Calculated properties

Crystal	System	Method	Remark	Result
otherwise H-covered Si(001)-2×1	band of the antisymmetric Si-H stretch of SiH2 bonded to Cl and Ge (one mode per cell) at the reacting site after the step SiH2Cl2(g) → SiH2Cl* + Cl* (at the two atoms of one dimer (bare Si and bare Ge)), 2.4 nm² cell	PBEsol	not checked against measurements; the product may have lower forms; rough, from few k-points	IIR per cell (in-plane, x + y) 100 km/mol
hydroxylated α-cristobalite SiO2(101) (single silanols, 4.9 OH/nm²)	band of the umbrella of CH3 bonded to C (one mode per cell) at the reacting site after the step O-H* + Si(nPr)(OMe)3 → O-Si(nPr)(OMe)2* + MeOH, 1.6 nm² surface cell	r²SCAN+rVV10	not checked against measurements; the product may have lower forms	IR band intensity per simulation cell (electric field along the surface normal) 0.9 km/mol
β-Si3N4(0001) with 6.0 NH2/nm² and 6.0 NH/nm²	band of the bend of NH bonded to two Si (one mode per cell) at the reacting site before the step N-MoF5* + NH3 → N-MoF4(NH2)* + HF (earlier: MoF6 binds at N-H and loses F as HF; one surface proton had also moved), 1.5 nm² surface cell	PBEsol	not checked against measurements; rough, from few k-points	IIR per cell (in-plane, x + y) 210 km/mol